rev-vdW-DF2 gives the reaction CoF2* → CoF* + F* on Co/Si-terminated CoSi2(110) a length of the breaking Co-F bond in the transition state of 2.33 Å, an imaginary frequency of the transition state (magnitude, rigid slab) of 219 cm^-1, a q_Bader(ads) at the TS of -0.89 e and a ZPE(TS) − ZPE(reactant state) of -0.02 eV.